RhNi4 (I4/m, no. 87) by DFT (r2SCAN) → imaginary dielectric function ε2 (interband only) at 3 eV 12, imaginary dielectric function ε2 (interband only) at 5 eV 4.3
Al3InPd4 (R-3m, no. 166) by DFT (r2SCAN) → real relative permittivity (n² − k²) at 633 nm -6.7, imaginary permittivity ε″ at 633 nm 1.8